| formula | symmetry | method | result |
|---|---|---|---|
| LiMgPtSb | F-43m | r2SCAN meta-GGA | mass per unit volume 8.50 g/cm3; E_hull (compound itself excluded from the hull) 132 meV per atom; energy of cohesion 3.54 eV atom⁻¹; DOS at the Fermi level 0.08 per eV per atom |
| Ga2PSCl | P3m1 | r2SCAN+D4 | m_e* 0.26 m_e |
| Cs3Sn2Br9 | P-3m1 | r2SCAN+rVV10 | mass per unit volume 4.45 g/cm3; E_hull (compound itself excluded from the hull) 10 meV per atom; energy of cohesion 3.03 eV atom⁻¹ |
| Pd3C2O2 | P-31m | r2SCAN+rVV10, from the optical spectrum | plasma frequency of the conduction electrons 3.78 eV |